| crystal | system | theory | remark | log10 of the uptake rate ratio of Mo(110) to SiO₂ at 150 °C | log10 of the uptake rate ratio of Mo(110) to SiO₂ at 250 °C | log10 of the uptake rate ratio of Mo(110) to SiO₂ at 350 °C |
|---|---|---|---|---|---|---|
| pristine Mo(110) compared to a-SiO₂ with a surface OH density of 4.1 per nm² | initial uptake of trichloro(cyclopentadienyl)hafnium with no inhibitor, precursor at 10 Pa | transition-state theory on rev-vdW-DF2//r2SCAN+rVV10 (no better than guessing on published processes) | this method missed its lab check on sticking probabilities; first steps on ideal surfaces, not a film's selectivity; one patch of a glass that a learned potential made; the slab has a lower form; this approach missed its lab check on selectivity; uptake on Mo(110) may be too high; uptake on SiO2 may be too low | 2.3 | 3.1 | 3.6 |